Calculated properties

Crystal, Space group, Theory, Result
Br5GaTl4, "I4/mmm, No. 139", r2SCAN+rVV10, average partial charge on thallium by Bader partitioning 0.67 e; average partial charge on gallium by Bader partitioning 0.67 e; average partial charge on bromine by Bader partitioning -0.67 e
Dy6GaNi2, "Immm, No. 71", r²SCAN, resistivity–mean free path product along the worst axis 42.7 ×10⁻¹⁶ Ω m²
Ca2PdAu6, P-3m1, r²SCAN, density of electronic states at ε_F 0.27 per eV per atom
F8Na2NiSn, "Cmmm, No. 65", r2SCAN+U shifted to the HSE06 gap, n_∞ 1.43; ε_∞ 2.03; real refractive index (589 nm) 1.44; optical birefringence (λ → ∞) 0.035; optical anisotropy Δn (589 nm) 0.037; Abbe value 71
B4DyRe, "Pbam, No. 55", r²SCAN, D(E_F) with spin-orbit interaction 0.24 per eV per atom
VW2, I4/mmm, r²SCAN, resistivity–mean free path product along the worst axis 9.82 ×10⁻¹⁶ Ω m²
CaCu2O3, "Pmmn, No. 59", r²SCAN, average volume of calcium atoms by Bader partitioning 11.5 Å³; average volume of copper atoms by Bader partitioning 11.5 Å³; average volume of oxygen atoms by Bader partitioning 12.8 Å³
C3LaW2Y, "Cm, No. 8", r²SCAN, average partial charge on lanthanum by Bader partitioning 1.45 e; average partial charge on yttrium by Bader partitioning 1.74 e; average partial charge on tungsten by Bader partitioning 1.01 e; average partial charge on carbon by Bader partitioning -1.74 e